Calculated properties

Calculations on neutral Nb on the W site (NbW) (site 1 of 2) in trigonal NbW$_{2}$MoS$_{8}$ (niobium tungsten molybdenum sulfide) [P3m1] (36-atom host supercell, chemical potentials taken from the elemental phases) with PBE+D3(BJ) yield a formation energy of -0.66 eV.
With PW91, we obtain for a neutral Sn vacancy defect (VSn) in orthorhombic SnGe$_{3}$ (tin germanide) [Fmm2] (32-atom simulation cell, Sn-rich chemical potentials) (remark: doubtful: it includes the strain energy of another functional's geometry) a formation energy of 1.77 eV.